Formula  Symmetry  Case  Method  Remark  Maximum atomic moment m_max in the large-separation limit of rigid cleavage [Bohr magnetons]
molybdenum (Mo)  Im-3m  cleavage through a sheet of Pb on Mo sites in the (100) plane, 2.52 Pb per nm² or 1 per 4 primitive cells of the plane, neutral cell, cut between atomic planes 1.58 Å apart  r2SCAN  r2SCAN probably overstates the clean faces' magnetism  0.50